First-principles data

GGA-PBEsol run on tetragonal KLiAl2S4 (I-4, no. 82) finished: magnetic moment = 0.00 μB/atom
HSE06 run on orthorhombic RhReAs2Te2 (P21212, no. 18) finished: calculated bandgap = 0.88 eV
r2SCAN+rVV10 run on monoclinic Ca(ClO2)2 (C2/m, no. 12) finished: magnetic moment = 0.00 μB/atom
r²SCAN run on tetragonal Ti4AlSi7 (I-4m2, no. 119) finished: RMS Fermi velocity vF,rms = 3.49 10⁵ m/s
r²SCAN run on tetragonal MoGeSi (P4/nmm, no. 129) finished: minimum over directions of the r2SCAN phonon-limited resistivity ρ at 300 K = 11.74 micro-ohm cm, ρ_max/ρ_min over crystal directions in r2SCAN = 1.46, phonon-limited resistivity at 77 K from the Ziman formula (r2SCAN) = 1.44 micro-ohm cm, r2SCAN phonon-limited TCR at 300 K = 0.40 % per K, Drude relaxation time at 300 K (r2SCAN) = 51.4 fs, intraband plasma energy at the r2SCAN level = 2.53 eV
r²SCAN run on spinel MgAl2S4 (remark: without LO-TO splitting) finished: highest Γ-point phonon frequency = 424 cm⁻¹
r²SCAN run on NaTaO3 (R3c) finished: D_calc = 7.07 g/cm³, signed distance to the hull of all other phases (positive above) = -53 meV/atom, atomization energy per atom = 6.41 eV per atom; vs experiment: NaTaO3 (perovskite type, Pnma): density = 7.119 g/cm³ (X-ray cell volume)
HSE06 run on rhombohedral CaCO3 (R32, no. 155) finished: calculated lowest direct bandgap = 7.44 eV